Calculated properties

crystal & symmetry & case & method & result \\
\hline
W$_7$TaNb & Fmm2 & - & MACE-MPA-0 (machine-learned potential) & bulk modulus 341 GPa \\
WRh3 & P63/mmc & Ta substituting for W, 1 in 6 & PBEsol & substitution energy -1.29 eV \\